DFT results

formula; theory; remark; Eth (thermochemical, 0 K) [eV]
gas-phase negative ion formation via e⁻ + CH4 → CH3 + H⁻; PBE0-D3(BJ)//ωB97X-D3(BJ); not checked against measurements; 3.74
gas-phase dissociative ionization e⁻ + Si(iBu)Cl3 → Si(iBu)Cl2 + Cl⁺ + 2 e⁻; B2GP-PLYP-D3(BJ)//ωB97X-D3(BJ); not checked against measurements; 17.59
gas-phase dissociative ionization e⁻ + InMe2(NCO) → InMe(NCO) + CH3⁺ + 2 e⁻; PBE0-D3(BJ)//ωB97X-D3(BJ); not checked against measurements; 12.56
dissociative electron attachment to gas-phase RuH(PF3)4 yielding Ru(PF3)4⁻ + H; PBE0-D3(BJ)//ωB97X-D3(BJ); not checked against measurements; -0.19
dissociative (e,2e) reaction of gas-phase TaOF3 leading to neutral TaOF2 and the F⁺ ion; PBE0-D3(BJ)//ωB97X-D3(BJ); not checked against measurements; 23.85
dissociative electron attachment to gas-phase AlCl(NCO) yielding Al(NCO)⁻ + Cl; r2SCAN-D4//ωB97X-D3(BJ); not checked against measurements; 2.99
gas-phase dissociative electron attachment e⁻ + BMe2(NMe2) → BMe(NMe2)⁻ + CH3; r2SCAN-D4//ωB97X-D3(BJ); not checked against measurements; 4.25
gas-phase dissociative electron attachment e⁻ + NiCp(allyl) → Ni(allyl) + Cp⁻; r2SCAN-D4//ωB97X-D3(BJ); not checked against measurements; 2.51